Simulation summary

| Compound | Symmetry | Method | Result |
|---|---|---|---|
| Tl2Bi2SnO6 | P-3 | r²SCAN + spin-orbit coupling | electronic band gap at the r2SCAN+SOC level 1.73 eV |
| KMgCl3·6H2O | C2/c | r²SCAN + spin-orbit coupling | electronic band gap at the r2SCAN+SOC level 5.92 eV |
| Y3ZrO | Pm-3m | r²SCAN | atomic volume 23 Å³ per atom |
| C3H5N | Pnma | r²SCAN+rVV10 shifted to the HSE06 gap | a-axis refractive index at 589 nm 1.51; refractive index at 589 nm for light polarized along b 1.50; c-axis refractive index at 589 nm 1.73 |